Simulation summary

1. Pb2ZrTiO6 (space group R3m), C on Pb's site, on the 3a site with 9 O neighbours at a mean 2.77 Å: r2SCAN meta-GGA (remark: this charge state isn't settled) local magnetic moment on the C atom in charge state -3, within its PAW sphere 0.30 μB
2. vacant O site in amorphous In–Zn oxide (In:Zn = 1:3), E<sub>F</sub> at the CBM, referenced to ½O<sub>2</sub>: HISS (remark: a learned potential made the glass; not checked against measurements) standard deviation over samples of the minimum E<sub>form</sub> plus long-range migration barrier, charge state +2 0.35 eV
3. InP (space group F-43m), vacancy on the P sublattice at the (110) antiphase domain boundary, after in-plane rigid-body translation from the ideal configuration, in the +1 charge state: PBEsol on r2SCAN geometries (remark: not checked against measurements) segregation energy at the site closest to the fault plane (negative = bound) -0.489 eV
4. hydrogenated amorphous silicon carbonitride (SiCN:H) with 39% H (modelled as Si36N22C28H54), one NO molecule, at one cell's lowest site, centred 2.31 Å from the nearest atom of the undisturbed glass, closest contact N to H 2.27 Å, at rest: r2SCAN+rVV10 (remark: the glass is a bond-switching model; the search can miss sites where the gas takes an electron or reacts) highest harmonic vibrational wavenumber of the guest in the rigid glass 1920 1/cm, rigid-host harmonic frequency ω of guest mode 2 (in descending order of frequency) 200 1/cm, 3rd highest harmonic frequency from the guest-only partial Hessian 150 1/cm, 4th highest harmonic vibrational wavenumber of the guest in the rigid glass 110 1/cm, 5th highest harmonic vibrational wavenumber of the guest in the rigid glass 90 1/cm, 6th highest harmonic vibrational wavenumber of the guest in the rigid glass 70 1/cm
5. a-WO<sub>3</sub> with 4.1 OH/nm² (W native oxide model), reaction O-H* + Hf(NMe2)4 → O-Hf(NMe2)3* + HNMe2 (with further changes of bonds; Hf(NMe2)4 = tetrakis(dimethylamido)hafnium), 1.46 nm² supercell, gas pressure 10 Pa: transition-state theory on rev-vdW-DF2//r2SCAN+rVV10 (remark: this method missed its lab check on sticking probabilities; an upper limit; from a constrained structure, not a true saddle; includes a surface proton's move; one patch of a glass that a learned potential made; other bonds change too; with estimated vibrations) log₁₀ of the net reaction rate per surface site (s⁻¹) at 150 °C, side reactions ignored 3.6, log₁₀ of the net reaction rate per surface site (s⁻¹) at 250 °C, side reactions ignored 2.2, log₁₀ of the net reaction rate per surface site (s⁻¹) at 350 °C, side reactions ignored 0.9, log₁₀ of the net reaction rate per surface site (s⁻¹) at 450 °C, side reactions ignored 0.1
6. amorphous 2:1:1 indium-gallium-zinc oxide, O atom (neighbours Ga at 1.88 Å (which has 5 O), Zn at 2.06 Å (4 O), Zn at 2.07 Å (4 O), In at 2.21 Å (6 O); H at 2.21 Å; 2.21 Å from the defect) at interstitial H (charge 0; as H on metal; nearest metals Zn at 1.8 Å, Zn at 1.9 Å, In at 2.0 Å, Zn at 2.4 Å and Ga at 3.2 Å): HSE06 on r2SCAN geometries (remark: a learned potential made the glass; this form is never the stable one in HSE06) s-orbital spin population in the atom's PAW sphere 0.006 electrons, p spin population ρ<sub>p</sub> inside the atom's PAW sphere 0.101 electrons
7. HfCl<sub>4</sub> on unterminated Ge(111)-(2×2) adatom/rest-atom surface, molecular adsorbate, areal density 0.60 nm⁻²: rev-vdW-DF2//r2SCAN+rVV10 (remark: the same calculation in r2SCAN+rVV10 missed its lab check) binding energy to the surface (negative if bound) -0.82 eV
8. rutile TiO<sub>2</sub>, (110) film strained 50% of the way to the lattice of MoO2, space group Imma: HSE06 on r2SCAN+rVV10 geometries (remark: not checked against measurements) calculated energy gap 3.5 eV